Simulation summary

formula, space group, case, theory, result
NbAs, #109, "(100)-oriented surface, 3.4 Å slab", PBEsol, ⟨d_NN⟩ 2.503 Å; smallest interatomic separation 2.464 Å
SnGe₃, #160, "(112̄0)-oriented surface, slab thickness 6.4 Å, H-passivated", revPBE+D3(BJ), ionization energy 4.6 eV